Simulation summary

* Ir(111) surface reaction Ir(cyclo[CH2CHCHCHCHCH])(EtCp)* → Ir(EtCp)* + cyclo[CH2CHCHCHCHCH]*: harmonic transition-state theory on r2SCAN+rVV10//rev-vdW-DF2 (remark: the same calculation in rev-vdW-DF2 missed its lab check on barriers; an adsorbate's ring lies on the surface, and has nearly left its metal) lg(k_fwd/s⁻¹) at 200 °C 6.7, lg(k_fwd/s⁻¹) at 300 °C 7.8, lg(k_fwd/s⁻¹) at 400 °C 8.6
* CCHCHCHCC* → CCHCHCHC* + C* on Rh(100): harmonic transition-state theory on r2SCAN+rVV10//rev-vdW-DF2 (remark: the same calculation in rev-vdW-DF2 missed its lab check on barriers) lg(k_fwd/s⁻¹) at 200 °C 1.5, lg(k_fwd/s⁻¹) at 300 °C 3.6, lg(k_fwd/s⁻¹) at 400 °C 5.0, log₁₀(k_−1/s⁻¹), reverse step, per site with θ = 1 for each reacting adsorbate, T = 300 °C -4.1
* the reaction H2O* → OH* + H* on Ru(0001) precovered with 1.9 (Cp) per nm², 1.59 nm² cell: harmonic transition-state theory on RPBE//rev-vdW-DF2 lg(k_fwd/s⁻¹) at 200 °C 6.6, lg(k_fwd/s⁻¹) at 300 °C 7.6, lg(k_fwd/s⁻¹) at 400 °C 8.3, log₁₀(k_−1/s⁻¹), reverse step, per site with θ = 1 for each reacting adsorbate, T = 300 °C 4.4